{"formula": "wurtzite CdSe", "sg": "P63mc", "case": "Nb substituting for Cd, 5.56% Nb", "xc": "GAM", "remark": "doubtful: the moment doesn't fit the electron count, so bands are partly filled on this k-mesh", "net μ_spin per cell [μB]": 2.002, "highest spin moment of any atom [μB]": 1.475}
{"formula": "GeAl2O4", "sg": "Ama2", "case": "Cd substituting for Al, 1 in 12", "xc": "LDA", "net μ_spin per cell [μB]": 1, "highest spin moment of any atom [μB]": 0.477}
{"formula": "diamond cubic Si", "sg": "No. 227", "case": "Cl substitutional, 1 in 32", "xc": "PBEsol", "remark": "doubtful", "net μ_spin per cell [μB]": 0.330, "highest spin moment of any atom [μB]": 0.025}
{"formula": "BaMnS₂O₈", "sg": "No. 150", "case": "neutral Mn antisite on the S site, 36-atom cell", "xc": "PBEsol", "net μ_spin per cell [μB]": 16, "highest spin moment of any atom [μB]": 3.951}
{"formula": "Zr₃TiO₈", "sg": "No. 215", "case": "Nb-for-Ti substitution, 1 in 4", "xc": "PBEsol", "net μ_spin per cell [μB]": 1, "highest spin moment of any atom [μB]": 0.205}
{"formula": "MgLa₃AlS₇", "sg": "No. 173", "case": "Cl-for-S substitution (site 3 of 3), 1 in 14", "xc": "DD-r2SCANH", "remark": "doubtful", "net μ_spin per cell [μB]": 0.250, "highest spin moment of any atom [μB]": 0.045}
{"formula": "antifluorite Mg₂Ge", "sg": "No. 225", "case": "Au-for-Mg substitution, 1 in 16", "xc": "BLYP+D3", "remark": "doubtful", "net μ_spin per cell [μB]": 0.003, "highest spin moment of any atom [μB]": 0.000}
{"formula": "3R-AgAlO₂", "case": "Ni-for-Al substitution, 1 in 7", "xc": "r2SCAN", "net μ_spin per cell [μB]": 1, "highest spin moment of any atom [μB]": 1.056}